DFT results

When N₃Ti₂Y [I4/mmm] (at 1.5 GPa) is calculated with SevenNet-0 (machine-learned potential) (remark: without LO-TO splitting), the top optical phonon is 532 cm-1.

When CaCo₂Zr₂ [I4/mmm] is calculated with HISS, the theoretical band gap is 0.00 eV.